Simulation summary

Calculations on tetragonal Cs₃Au₂Br (space group P4/mmm) with r²SCAN (remark: doubtful) yield a me* of 0.42 m_e.